Calculated properties

compound; space group; method; result
Ca2CoRhO6; P-1; HSE06; "magnitude of the largest Co magnetic moment within atomic spheres 3.02 μB; magnitude of the largest Rh magnetic moment within atomic spheres 1.02 μB; magnitude of the largest O magnetic moment within atomic spheres 0.25 μB"
tetragonal SrFe₄Si₆; I-42m, tetragonal; r²SCAN; "nearest-neighbour Fe–Si distance 2.23 Å; nearest-neighbour Sr–Si distance 3.02 Å"